| Crystal | Functional | Shortest Zr-Al distance (adsorbate Zr, surface Al) [Å] | Nearest-neighbour distance from adsorbate Zr to surface Zr [Å] | Shortest C-Al distance (adsorbate C, surface Al) [Å] | Shortest Cl-Al distance (adsorbate Cl, surface Al) [Å] | Internal Zr-C bond length of the adsorbate [Å] | Internal Zr-H bond length of the adsorbate [Å] |
|---|---|---|---|---|---|---|---|
| Zr(C2H5)Cl3* on Al-terminated D0₂₃ (tI16) ZrAl3(110) | rev-vdW-DF2 | 2.92 | 2.98 | 2.21 | 2.39 | 2.48 | 2.17 |